Simulation summary

| compound | space group | case | method | result |
|---|---|---|---|---|
| Y6As2PTe3 | P-1, No. 2 | - | DFT-r2SCAN | DOS within ~0.4 eV of E_F 0.341 states/eV per atom |
| HfCoIn5 | P4/mmm, No. 123 | aluminum on the indium site (12-fold site), site fraction 1/20 | DFT-HSE06 | DOS within ~0.4 eV of E_F 0.356 states/eV per atom |
| W3Ru | Pm-3n, No. 223 | zirconium on the tungsten site, site fraction 1/24 | HSE03 | DOS within ~0.4 eV of E_F 0.801 states/eV per atom |
| Mg4Zn3 | R-3, No. 148 | lithium on the magnesium site (next to 8 Mg and 6 Zn), site fraction 1/16 | DFT-HSE06 | DOS within ~0.4 eV of E_F 0.266 states/eV per atom |
| Ta4V3C7 | R-3m, No. 166 | phosphorus on the carbon site (site 4 of 4), with 4.76% phosphorus | DFT-r2SCAN | DOS within ~0.4 eV of E_F 0.451 states/eV per atom |
| Sc4RuPd3 | P4/mmm, No. 123 | - | vdW-DF2 | DOS within ~0.4 eV of E_F 0.595 states/eV per atom |
| CaCuF6 | R-3, No. 148 | - | DFT-PBEsol | DOS within ~0.4 eV of E_F 0.384 states/eV per atom; degree of spin polarisation around E_F 81.42 %; maximum local spin moment 0.519 Bohr magnetons |
| VW2Si6 | C222, No. 21 | neutral vacancy on the vanadium sublattice, periodic cell with 36 atoms | mBEEF | DOS within ~0.4 eV of E_F 0.290 states/eV per atom |
| Pd5CuIn2 | Pbam, No. 55 | - | HSEsol | DOS within ~0.4 eV of E_F 0.232 states/eV per atom |
| Cr3MoB4 | Cm | - | DFT-PBEsol | DOS within ~0.4 eV of E_F 0.637 states/eV per atom; ΔE_mix vs. Cmcm CrB and Cmcm MoB 36.28 meV per atom |
| ZrGaSe | P4/nmm, No. 129 | neutral selenium-on-gallium antisite defect, periodic cell with 24 atoms | DFT-HSE06 | DOS within ~0.4 eV of E_F 0.204 states/eV per atom |
| L12 Ni3Sn | Pm-3m | Cu substituting for Ni, 1 in 24 | DFT-r2SCAN | DOS within ~0.4 eV of E_F 0.651 states/eV per atom |
| Zr5Pb3As | P63/mcm, No. 193 | neutral vacancy on the lead sublattice, periodic cell with 36 atoms | MVS | DOS within ~0.4 eV of E_F 0.573 states/eV per atom |
| CaTaGe | P4/nmm, No. 129 | - | HSE12s | DOS within ~0.4 eV of E_F 0.470 states/eV per atom |
| MgRu2B2 | P4/mbm | - | DFT-r2SCAN | DOS within ~0.4 eV of E_F 0.365 states/eV per atom |
| Rh3Ni2CuAl6 | C2/m, No. 12 | - | HLE17 | DOS within ~0.4 eV of E_F 0.429 states/eV per atom |